Within PBEsol, the band of the bend of GeH bonded to B, Ge and two Si (2 modes per cell) at the reacting site after the step BH3(g) → BH2* + H* (at the two atoms of one dimer (bare Ge and bare Ge)) on clean Si(001)-(2×1) surface (2.4 nm² supercell) (remark: not checked against measurements; the product may have lower forms; rough, from few k-points) is found to have an in-plane IR intensity per cell (x + y) of 190 km/mol.
Within ωB97M-V/SMD//B3LYP-D4 with no outer waters, the aqueous conversion of [Ce(HO2)2(H2O)5]²⁺ (distorted tricapped trigonal prismatic, singlet, ligand bound by 2 O and 2 OH, protonated at coordinated O ×2) to [Ce(HO2)2(H2O)6]²⁺ (bicapped square antiprismatic, singlet, ligand bound by 2 O and 2 OH, protonated at coordinated O ×2) (balanced by liquid water; ligand, in any protonation state: peroxide) (remark: not checked against measurements) is found to have a standard Gibbs energy change at 25 °C of 1.8 kJ/mol.